DFT results

[PBE] SnGe (P63mc) (remark: doubtful: it includes the strain energy of another functional's geometry): formation energy = 0.05 eV/atom
[WC] Si6C5Ge (Cm, monoclinic), under biaxial strain of -4.5% in the (010) plane: density of states N(E) averaged over approximately EF ± 0.4 eV = 0.052 states/eV per atom
[PBEsol] zinc blende manganese mononitride, +2% (110) biaxial strain, out-of-plane dimension fixed (remark: without LO-TO splitting): top zone-centre optical mode = 489 cm⁻¹
[PET-MAD-S 1.6 (machine-learned potential)] GaInO3 (R3): elastic stiffness constant C44 = 52.09 GPa
[PBEsol] SrO2 (strontium dioxide) (I4/mmm, tetragonal) (remark: doubtful): directionally averaged hole effective mass (harmonic mean) = 2.348 m0
[PET-OMat-S (machine-learned potential)] La2ScFeO6 (P4/mmm, tetragonal): atomic volume = 12.9 Å³ per atom
[PBEsol] KTaO3 (Pm-3m): bulk modulus = 204 GPa; vs expt.: bulk modulus 230 GPa
[PBEsol] CdI2 (cadmium diiodide), 2D sheet, -0.8% in-plane biaxial strain: mean nearest-neighbor separation = 2.969 Å, height difference Δz between the highest and lowest atoms = 3.442 Å, d_min(I–first shell) = 2.969 Å, distance from iodine to the furthest atom in its first coordination sphere = 2.969 Å